Task: estimate the rev-vdW-DF2 result for CHCHCC(C)O on the (211) surface of iridium.
Answer: minimum bond length from adsorbed-species carbon to surface iridium 1.99 Å, longest intra-adsorbate C-C bond length 1.52 Å, carbon–oxygen bond length in the adsorbate 1.22 Å and carbon–hydrogen bond length in the adsorbate 1.10 Å